When tetragonal Ge5 Si1 [I-4m2, tetragonal] is calculated with DFT-PBEsol, the unit-cell parameter a is 3.996 Å, the lattice constant c is 16.86 Å, the density is 4.825 g/cm³, the ⟨dNN⟩ is 2.436 Å, the smallest first-neighbour distance of germanium is 2.419 Å and the longest Ge bond length in the first coordination shell is 2.457 Å.

We ran PBE+D3(BJ) on orthorhombic As1 O5 V1 [Pmn21, orthorhombic] (biaxially strained by -1.5% in the (001) plane) and found that its unit-cell parameter a is 3.542 Å, its lattice constant b is 4.603 Å, its lattice constant c is 11.10 Å, its density is 3.777 g/cm³, its ⟨dNN⟩ is 1.714 Å and its smallest first-neighbour distance of oxygen is 1.584 Å.